Calculated properties

## a-GaZnO (Ga:Zn = 1:2), O atom (of a hydroxyl; neighbours Ga at 1.83 Å (which has 4 O), Zn at 1.98 Å (4 O); H at 1.002 Å; 1.0 Å from the defect) at an O vacancy holding two H (charge +2; as one H on metal and a hydroxyl; the missing O was bonded to 2 Ga and 1 Zn; nearest metals Ga at 1.9 Å, Ga at 1.9 Å, Ga at 2.9 Å, Zn at 3.0 Å and Zn at 3.3 Å)
r2SCAN ΔSCF results
remark: a learned potential made the glass; without the cell's charged background, about 0.2 eV higher per unit of positive charge
ΔBE(O 1s) relative to the O mean in the defect-free film: 1.14 eV

## GaN(0001), with three F for every four top Ga atoms, ligand transfer F* + AlCl(CH3)2 → CH3* + AlFCl(CH3), which hands CH3 to a top Ga atom (originally bonded to 3 N and 3 F), 1.40 nm² cell
HSE06-D3(BJ)//r2SCAN+rVV10 results
remark: not checked against measurements; the polar slab has an unscreened field
final-state energy before desorption, relative to the separated reactants: -4.65 eV
reaction energy from the separated reactants to the separated products, in the surface's lowest form found: -1.19 eV

## Hf monomer on W(211)
transition-state theory on PBEsol results
remark: the same calculation in r2SCAN+rVV10 missed its lab check on barriers
per-path rate constant for hopping in the direction with the second-lowest barrier at 25 °C: 7.6e-37 s⁻¹
per-path rate constant for hopping in the direction with the second-lowest barrier at 100 °C: 4.5e-27 s⁻¹
per-path rate constant for hopping in the direction with the second-lowest barrier at 250 °C: 6.1e-16 s⁻¹
per-path rate constant for hopping in the direction with the second-lowest barrier at 400 °C: 9.1e-10 s⁻¹

## Si at the Σ9 (111)/(-1-15)[1-10] asymmetric tilt grain boundary in fcc Cu, substituting for Cu 2.2 Å from the boundary plane, one solute atom per 1.00 nm²
DFT (r2SCAN) results
remark: this method missed its lab check
E<sub>seg</sub> relative to a substitutional site in bulk Cu (negative if bound): -0.16 eV

## β-trisilicon tetranitride, C<sub>N</sub> defect, C_N on the 2c site (3-fold axis), q = +1, off-centre relaxation
DFT (r2SCAN) results
shortest C–N distance among the neighbors of C and of its initial site: 1.74 angstrom
C–N stretching force constant for the nearest N among the neighbors of C and of its initial site: 0.0 eV/Å²
interatomic distance from C to each of its 3 nearest Si among the neighbours of C and of its original site: 1.90 angstrom
k<sub>stretch</sub>(C–Si) for the 3 nearest Si neighbouring C or its starting site: 11.0 eV/Å²

## transition state of the gas-phase protolysis Ru(EtCp)(dmpd) + HCOOH → Ru(HCOO)(dmpd) + EtCpH, singlet path; EtCpH: 1-ethylcyclopentadiene, dmpd: 2,4-dimethylpentadienyl
ωB97X-D3(BJ) results
interatomic distance R(Ru-C) of the cleaving bond: 2.19 angstrom
Ru-C Mayer bond order (breaking bond): 1.84
interatomic distance R(H-O) of the cleaving bond: 1.85 angstrom
H-O Mayer bond order (breaking bond): 0.09
Ru-O distance (forming bond): 3.22 angstrom
Mayer bond index for the forming Ru-O bond: 0.12

## interstitial H in the near-interface region of a pseudomorphic Al<sub>0.25</sub>Ga<sub>0.75</sub>As/GaAs(001) heterostructure, 7.0 Å inside GaAs from interface 2, neighbours 1 As + 1 Ga (charge +1) and 1 Ga (charge -1)
hybrid DFT (HSE06) results
remark: one site in one model; its depth differs with its charge; this method missed its lab check
thermodynamic charge-state transition energy (+1/-1) from the valence band top of GaAs: 0.80 eV
E<sub>C</sub> − E<sub>t</sub> (+1/-1, GaAs): 0.45 eV
thermodynamic charge-state transition energy (+1/-1) from the valence band top of Al<sub>0.25</sub>Ga<sub>0.75</sub>As: 0.94 eV
E<sub>C</sub> − E<sub>t</sub> (+1/-1, Al<sub>0.25</sub>Ga<sub>0.75</sub>As): 0.63 eV

## bare MgO(100), ordered monolayer of the sulfonic acid C12H26O3S (R-SO3H → RSO3* + H*, R = dodecyl, H* on a surface anion), 4.55 molecules per nm², 2 per cell
BEEF-vdW on rev-vdW-DF2 geometries results
remark: this kind of calculation missed its lab check; such changes were mostly too negative
work function shift ΔΦ on coating (vacuum-level step, excluding band bending): 1.42 eV

## C_i near the a-Al<sub>2</sub>O<sub>3</sub>/a-InGaZn<sub>4</sub>O<sub>7</sub> interface, depth 1.8 Å in amorphous InGaZn<sub>4</sub>O<sub>7</sub> measured from interface 1, bonds to 3 O in the +4 charge state and to 1 O and 2 Zn in the 0 state
DFT (r2SCAN) results
remark: one site in one model; one charge is only metastable; the glass itself may hold the carrier; a lower electronic state wasn't relaxed; the same calculation in HSE06 missed its lab check
(+1/0) charge transition level above the VBM of amorphous InGaZn<sub>4</sub>O<sub>7</sub>: 1.92 eV

## Cl/Ge(001)-(2×1), reaction PH3(g) + Cl* → PH2* + HCl(g) (exchange with a surface group; the two bonds swap partners) at a surface Ge atom, 2.56 nm² simulation cell
ωB97M-V//r2SCAN+rVV10 results
remark: not checked against measurements
activation energy from the adsorbed state: 0.68 eV
saddle-point energy relative to the separated reactants: 0.48 eV
reverse reaction barrier relative to the adsorbed product state: 0.51 eV
maximum uphill energy along the full pathway through desorption, from any state to any later one: 0.68 eV

## O vacancy near the interface of the (001) face of monoclinic HfO<sub>2</sub> on amorphous SiO<sub>2</sub>, 0.5 Å into the monoclinic HfO2 from interface 2, total charge 0, reaction: the O vacancy + H2 → 2 H on its cations
HISS results
remark: one path at one site in one model; not checked against measurements
energy of the transition state with respect to the neutral site plus free H<sub>2</sub>: 1.49 eV
relative energy of the final state (zero: separated neutral site and H<sub>2</sub> gas molecule): -1.10 eV

## a-InGaO (In:Ga = 1:1), O atom (bonded to 3 Ga at 1.84 to 1.94 Å), quenched sample no. 5, free of defects
DFT (r2SCAN) results
remark: such values missed their lab check; a learned potential made the glass
oxygen-17 quadrupolar coupling C_Q: 5.89 MHz
η<sub>Q</sub>: 0.50

## amorphous In-Ga oxide (In:Ga = 2:1), In atom (neighbours O at 2.11, 2.15, 2.21, 2.26 and 2.26 Å; H at 1.85 Å; nearest metal Ga at 3.01 Å; 1.85 Å from the defect) at an O vacancy holding one H (charge -1; as H on metal; the missing O was bonded to 2 In and 1 Ga; nearest metals In at 1.9 Å, In at 2.0 Å, Ga at 2.8 Å, In at 3.4 Å and In at 3.4 Å)
LAK ΔSCF on r2SCAN geometries results
remark: not checked against measurements; a learned potential made the glass; it may ionize in a larger cell; metals trap two of the electrons, and in HSE06 such forms are almost never as stable as charge +1; includes a lasting rearrangement of the glass; without the cell's charged background, about 0.2 eV higher per unit of positive charge
ΔBE(In 3d) relative to the In mean in the defect-free film: -0.28 eV

## HCOOH* → COOH* + H* on Ru(0001) precovered with 2.9 CH<sub>2</sub>CHCH<sub>2</sub>/nm², periodic surface cell of 1.02 square nanometres
r2SCAN+rVV10//rev-vdW-DF2 results
remark: not checked against measurements
ΔE<sub>r</sub> (each adsorbed species calculated separately): -1.00 eV

## cubic cobalt disilicide (space group Fm-3m), randomly distributed F_Co substitutional defects, defect-to-lattice-site ratio 2.9:100, corresponding to 9% of the cobalt positions
DFT (PBEsol) results
remark: many defects may have changed form on relaxing; not fully relaxed
mass density: 4.87 g/cm³
volume change relative to the perfect crystal with the same number of lattice sites (uncertainty at least 0.5 percentage points): 1.4 %

## gas-phase oxidative addition Ru(PhEt) + HF → RuH(PhEt)F, PhEt: ethylbenzene
ωB97M-V//ωB97X-D3(BJ) (ωB97X-V for some structures) results
remark: this method missed its lab check on activation energies
H(TS) − H(separated reactants) at 298 K on the triplet (S = 1) surface: 31.6 kJ mol⁻¹

## F-bearing fluorinated hexagonal La<sub>2</sub>O<sub>3</sub>(0001), restructured, after 0.8 HF/nm² have adsorbed, removal of one surface atom as LaF3(g), in-plane supercell area: 1.20 nm2
r2SCAN+rVV10 results
remark: not checked against measurements; a rebuilt layer, which a real surface needn't reach; an upper bound
energy cost of removal at the easiest site found, with any ligands abstracted from the surface: 6.80 eV

## cubic tungsten mononitride (space group Pm-3m), O<sub>i</sub> defect, O_N plus the kicked-out N atom, p_O<sub>2</sub> = 1 bar, competing compounds not considered
DFT (r2SCAN) results
remark: not checked against measurements; the lowest interstitial has a host atom off its site, which may take a high barrier to reach; in the undisturbed crystal it would dissolve less, bind to vacancies much more strongly and perhaps move faster; beyond the dilute limit, so only a formal value
common logarithm of the equilibrium O-to-host atom ratio in solid solution at 100 °C: 24.3
common logarithm of the equilibrium O-to-host atom ratio in solid solution at 400 °C: 11.5
common logarithm of the equilibrium O-to-host atom ratio in solid solution at 800 °C: 5.7

## ordered Hf<sub>0.5</sub>Zr<sub>0.5</sub>O<sub>2</sub> (space group Pc), N<sub>i</sub> defect, spin state with total moment 0 μB for defect charge -1 and 1 μB for defect charge -2
DD-r2SCAN results
remark: one charge is never the lowest (negative U); the host also self-traps holes; such values missed their lab check
vertical optical emission energy, defect to valence band, charge -2 before capture: 1.42 eV

## HI(ad) + O(ad) → OH(ad) + I(ad) on tetragonal MoSi<sub>2</sub>(110) with Mo/Si termination
optB88-vdW//rev-vdW-DF2 results
remark: not checked against measurements
ΔE<sub>r</sub> (each adsorbed species calculated separately): -0.82 eV

## HfO<sub>2</sub> on SiO<sub>2</sub>/Si(110), O vacancy (charge +2; 0.6 Å into the amorphous SiO2 from the SiO2/HfO2 interface nearest the channel's upper face; nearest its centre are O at 1.7 Å, Hf at 2.3 Å and O at 2.5 Å) in a stack
PBEsol on HSE06 geometries results
remark: atoms' shifts narrowly missed their lab check; one small model of the interface; includes a wider rearrangement of the stack
defect-induced initial-state O 1s core-level shift for one atom 1.7 Å from the defect center: 0.92 eV
defect-induced initial-state Hf 4f core-level shift for one atom 2.3 Å from the defect center: 0.58 eV
defect-induced initial-state O 1s core-level shift for one atom 2.5 Å from the defect center: 0.80 eV
defect-induced initial-state Hf 4f core-level shift for one atom 2.5 Å from the defect center: 0.09 eV
defect-induced initial-state O 1s core-level shift for one atom 2.6 Å from the defect center: 0.60 eV
defect-induced initial-state O 1s core-level shift for one atom 2.7 Å from the defect center: 0.67 eV

## amorphous InGaZnO4 of low density (4.75 g/cm³), O atom (bonded to 1 In, 1 Ga and 1 Zn; 2.97 Å from the defect) at an O vacancy (charge +2; the missing O was bonded to 1 In, 1 Ga and 2 Zn; nearest metals Zn at 1.9 Å, Ga at 2.2 Å, In at 2.6 Å, Zn at 2.7 Å and Zn at 3.0 Å)
HSE06 on r2SCAN geometries results
remark: such values missed their lab check; a learned potential made the glass; includes a lasting rearrangement of the glass
oxygen-17 quadrupolar coupling C_Q: 5.29 MHz

## amorphous HfO2 with 6.7 F per nm², surface Hf atom (bonded to 4 O and 2 F, and to F of the adsorbate; 3.4 Å below the adsorbate-free surface's top heavy atom) beside intact adsorbed WF6, coverage 0.84 per nm²
HSE06 ΔSCF on r2SCAN+rVV10 geometries results
remark: its lab check passed, but had no case like this; one small patch, and a learned potential made the glass; the surface is metastable, as it has a lower form; a bond of the surface opens; less sure for a transition metal in a compound
Hf 4f7/2 relative binding energy (substrate line set to zero): 0.94 eV

## cubic zirconium(III) nitride (space group Fm-3m), isolated [100] nanowire with a diameter of 0.45 nm, made, 6 atoms per unit cell, composition Zr<sub>3</sub>N<sub>3</sub>, T = 300 K, transport along the wire axis
DFT (r2SCAN) results
remark: not checked against measurements; magnetic here, unlike the bulk, perhaps spuriously; another spin state competes
conductance in the ballistic limit (Fermi energy shifted by -0.2 eV): 1.00 G₀
conductance in the ballistic limit (Fermi energy shifted by -0.1 eV): 1.09 G₀
conductance in the ballistic limit (Fermi energy shifted by +0.1 eV): 1.50 G₀
conductance in the ballistic limit (Fermi energy shifted by +0.2 eV): 1.49 G₀